Simulation summary

Formula  Case  Functional  Remark  Thermochemical threshold energy at 0 K [eV]
gas-phase dissociative ionization e⁻ + AsMe2(OSiMe3) → AsMe(OSiMe3)⁺ + CH3 + 2 e⁻  -  CCSD(T)//ωB97X-D3(BJ)  not checked against measurements  9.84
gas-phase ion-pair formation e⁻ + CrO2H(NMe2) → CrO2(NMe2)⁺ + H⁻ + e⁻  -  r2SCAN-D4//ωB97X-D3(BJ)  not checked against measurements; the double hybrid and the other functionals disagree  10.40
gas-phase dissociative electron attachment e⁻ + MoCl3(OEt) → MoCl3 + OEt⁻  -  CCSD(T)//ωB97X-D3(BJ)  not checked against measurements  1.73
gas-phase dissociative ionization e⁻ + PMe2(NiPr2) → PMe(NiPr2)⁺ + CH3 + 2 e⁻  -  PBE0-D3(BJ)//ωB97X-D3(BJ)  not checked against measurements  8.89
the gas-phase dissociative ionization e⁻ + TiH(vinyl)3 → TiH(vinyl)2⁺ + C2H3 + 2 e⁻  -  ωB97M-V//ωB97X-D3(BJ)  not checked against measurements  9.54
gas-phase dissociative ionization e⁻ + TeCl(NHtBu) → TeCl + NHtBu⁺ (rearranged) + 2 e⁻  -  PBE0-D3(BJ)//ωB97X-D3(BJ)  not checked against measurements  7.16
the gas-phase dissociative ionization e⁻ + SeH(NEt2) → SeH + NEt2⁺ (rearranged) + 2 e⁻  -  CCSD(T)//ωB97X-D3(BJ)  not checked against measurements  7.15
gas-phase dissociative electron attachment e⁻ + Hf(CF3)(NMe2)3 → Hf(CF3)(NMe2)2⁻ + NMe2  -  r2SCAN-D4//ωB97X-D3(BJ)  not checked against measurements  3.70
gas-phase dissociative electron attachment e⁻ + Sb(SiMe3)Cl2 → SbCl2⁻ + SiMe3  -  B2GP-PLYP-D3(BJ)//ωB97X-D3(BJ)  not checked against measurements; a ground state's spin is unsure  0.77
gas-phase dissociative electron attachment e⁻ + CoCp(C2Me2) → Co(C2Me2) + Cp⁻  C2Me2: 2-butyne  B2GP-PLYP-D3(BJ)//ωB97X-D3(BJ)  not checked against measurements; a ground state's spin is unsure; spin-contaminated  1.98
gas-phase dissociative ionization e⁻ + MgCpCl → MgCl⁺ + Cp + 2 e⁻  -  r2SCAN-D4//ωB97X-D3(BJ)  not checked against measurements  11.23
gas-phase dissociative electron attachment e⁻ + AlMe(NMe2)2 → Al(NMe2)2 + CH3⁻  -  CCSD(T)//ωB97X-D3(BJ)  not checked against measurements  3.55
gas-phase dissociative ionization e⁻ + LaH(tBu)2 → La(tBu)2⁺ + H + 2 e⁻  -  B2GP-PLYP-D3(BJ)//ωB97X-D3(BJ)  not checked against measurements  7.31
the gas-phase dissociative electron attachment e⁻ + AsCl2(NEt2) → AsCl(NEt2) + Cl⁻  -  CCSD(T)//ωB97X-D3(BJ)  not checked against measurements  -0.22
the gas-phase ion-pair formation e⁻ + NbF5(OMe2) → NbF4(OMe2)⁺ + F⁻ + e⁻  -  B2GP-PLYP-D3(BJ)//ωB97X-D3(BJ)  not checked against measurements  9.01
gas-phase ion-pair formation e⁻ + Co(EtCp)(OH) → Co(OH)⁺ + EtCp⁻ + e⁻  -  PBE0-D3(BJ)//ωB97X-D3(BJ)  not checked against measurements  9.77
gas-phase dissociative electron attachment e⁻ + NbF5(NHMe2) → NbF5⁻ + HNMe2  -  PBE0-D3(BJ)//ωB97X-D3(BJ)  not checked against measurements  -0.50
gas-phase dissociative ionization e⁻ + ZrPh(OMe)3 → ZrPh(OMe)2 + OCH3⁺ (rearranged) + 2 e⁻  -  B2GP-PLYP-D3(BJ)//ωB97X-D3(BJ)  not checked against measurements  12.33
gas-phase dissociative ionization e⁻ + NbCl5(NHMe2) → NbCl5⁺ + HNMe2 + 2 e⁻  -  ωB97M-V//ωB97X-D3(BJ)  not checked against measurements  11.42
gas-phase dissociative electron attachment e⁻ + W(CO)4(NMe3) → W(CO)4⁻ + NMe3  -  B2GP-PLYP-D3(BJ)//ωB97X-D3(BJ)  not checked against measurements  -0.03
gas-phase dissociative electron attachment e⁻ + TiH(NHMe)3 → TiH(NHMe)2⁻ + NHMe  -  CCSD(T)//ωB97X-D3(BJ)  not checked against measurements; a large triples correction  3.74
gas-phase dissociative electron attachment e⁻ + AlMe2(CH2SiMe3) → AlMe(CH2SiMe3) + CH3⁻  -  CCSD(T)//ωB97X-D3(BJ)  not checked against measurements  3.48
gas-phase dissociative electron attachment e⁻ + Sc(tBu)Cl2 → Sc(tBu)Cl + Cl⁻  -  r2SCAN-D4//ωB97X-D3(BJ)  not checked against measurements  1.82
the gas-phase dissociative electron attachment e⁻ + Si(NCO)4 → Si(NCO)3⁻ + NCO  -  CCSD(T)//ωB97X-D3(BJ)  not checked against measurements  2.43
gas-phase ion-pair formation e⁻ + Se(NEt2)(OH) → Se(OH)⁻ + NEt2⁺ (rearranged) + e⁻  -  ωB97M-V//ωB97X-D3(BJ)  not checked against measurements  5.56
gas-phase dissociative electron attachment e⁻ + YCl2(OSiMe3) → YCl2⁻ + OSiMe3  -  r2SCAN-D4//ωB97X-D3(BJ)  not checked against measurements  4.45
gas-phase ion-pair formation e⁻ + S(OH)(OtBu) → S(OtBu)⁺ (as loosely held pieces) + OH⁻ + e⁻  -  CCSD(T)//ωB97X-D3(BJ)  not checked against measurements  9.32
electron-attachment-induced cleavage of vapor-phase ZrCl₄(AsH₃) into neutral ZrCl₃(AsH₃) and the atomic chlorine anion  -  CCSD(T)//ωB97X-D3(BJ)  not checked against measurements  1.23
the gas-phase dissociative ionization e⁻ + Se(NH2)(OtBu) → Se(NH2) + OtBu⁺ (rearranged) + 2 e⁻  -  r2SCAN-D4//ωB97X-D3(BJ)  not checked against measurements  8.05
the gas-phase dissociative electron attachment e⁻ + Mn(SiH3)(CO)5 → Mn(CO)5 + SiH3⁻  -  r2SCAN-D4//ωB97X-D3(BJ)  not checked against measurements  1.21
the gas-phase dissociative ionization e⁻ + FeCpEt(CO)2 → FeCpEt(CO) + CO⁺ + 2 e⁻  -  PBE0-D3(BJ)//ωB97X-D3(BJ)  not checked against measurements; a ground state's spin is unsure  15.39
gas-phase ion-pair formation e⁻ + YCl3(NHMe2) → YCl2(NHMe2)⁺ + Cl⁻ + e⁻  -  CCSD(T)//ωB97X-D3(BJ)  not checked against measurements  7.66